Calculated properties

α-cristobalite SiO2(101) with 4.9 single silanols per nm², N atom (in C12H30HfN3; bonded to 2 C and Hf; one of 3 alike) of the adsorbed product of the step O-H* + Hf(NEt2)4 → O-Hf(NEt2)3* + HNEt2, coverage 0.61 per nm² by PBEsol ΔSCF on r²SCAN+rVV10 geometries (remark: its lab check passed, but had no case like this; the product may have lower forms) → N 1s core ionization energy (relative to the vacuum level of the surface with no adsorbate, calibrated using one experimental peak) 402.95 eV
amorphous Si$_3$N$_4$ with areal densities of 4.3 × 10¹⁴ NH$_2$/cm² and 4.3 × 10¹⁴ NH/cm², surface N atom (bonded to H and 2 Si, and to B of the adsorbate; donating an H bond to N; 1.0 Å below the adsorbate-free surface's top heavy atom) beside intact adsorbed BCl3, coverage 0.86 per nm² by PBEsol ΔSCF on r²SCAN+rVV10 geometries (remark: its lab check passed, but had no case like this; one small patch, and a learned potential made the glass; the surface is metastable, as it has a lower form) → N 1s core ionization energy (relative to the vacuum level of the surface with no adsorbate, calibrated using one experimental peak) 402.75 eV, XPS chemical shift of N 1s from the substrate component 1.58 eV